1. LiZrPdGa intermetallic (space group F-43m, cubic): PBEsol elastic constant C44 97.00 GPa, Poisson's ratio (Hill average) 0.282, longitudinal speed of sound in a polycrystal 5.349 km/s, transverse speed of sound in a polycrystal 2.948 km/s, elastic Debye temperature 394.0 K